compound  symmetry  case  functional  remark  result
monoclinic HfO2  P21/c, No. 14  nickel in an interstitial position, net magnetization 0 μB (q = +2), 1 μB (q = +1)  hybrid DFT (HSE06)  a lower electronic state was found; the host also self-traps holes; such values missed their lab check  luminescence band width at 0 K for capture of a hole by the defect with charge +1 0.61 eV
rutile TiO2  P42/mnm, No. 136  gold at the titanium position, spin moment 1 μB at q = 0, 0 μB at q = -1, metastable structure at q = 0 and -1  hybrid DFT (HSE06)  one charge is never the lowest (negative U); depends on the cell's size; a lower state was found; such values missed their lab check  FWHM at 0 K of the luminescence from electron capture by a centre of charge 0 0.52 eV
wurtzite ZnO  -  nitrogen at the oxygen position neighboring a zinc vacancy, net magnetization 2 μB (q = -1), 1 μB (q = -2)  DD-r2SCAN  one charge is never the lowest (negative U); such values missed their lab check  luminescence band width at 0 K for capture of a hole by the defect with charge -2 0.36 eV
ordered Hf0.5Zr0.5O2  Pc, No. 7  yttrium at the zirconium position neighboring an oxygen vacancy, on the O sublattice with 1 Hf and 2 Zr neighbours, average bond length 2.11 Å, total magnetization 0 μB for q = +1 and 1 μB for q = 0  hybrid DFT (HSE06)  the host also self-traps holes; such values missed their lab check  luminescence band width at 0 K for capture of a hole by the defect with charge 0 0.51 eV
cubic Y2O3  -  nickel at the yttrium position, 6-coordinate Y site, mean Y–O bond length 2.28 Å, spin-only moments 1 μB (charge -2) and 0 μB (charge -3), charge -2 in a higher-lying local minimum  hybrid DFT (HSE06)  it has rearranged away from the named sites; the host also self-traps holes; such values missed their lab check  luminescence band width at 0 K for capture of a hole by the defect with charge -3 0.47 eV
α-Al2O3  -  niobium at the aluminum position, net magnetization 0 μB (q = +2), 1 μB (q = +1)  DD-r2SCAN  such values missed their lab check  FWHM at 0 K of the luminescence from electron capture by a centre of charge +2 0.77 eV; luminescence band width at 0 K for capture of a hole by the defect with charge +1 0.76 eV
β-Si3N4  P63/m  Tc on Si's site, net spin 3 μB at charge -4 and 2 μB at charge -5  hybrid DFT (HSE06)  one charge is never the lowest (negative U); an unsure charge correction; such values missed their lab check  luminescence band width at 0 K for capture of a hole by the defect with charge -5 0.49 eV
diamond cubic Si  Fd-3m  B on Si's site next to Pt on Si's site, net spin 0 μB at charge +1 and 1 μB at charge 0  DFT (r2SCAN)  such values missed their lab check  FWHM at 0 K of the luminescence from electron capture by a centre of charge +1 0.09 eV; luminescence band width at 0 K for capture of a hole by the defect with charge 0 0.07 eV